According to rVV10, Be (P63/mmc) (remark: without LO-TO splitting) has an ω_max(Γ) of 715 cm-1.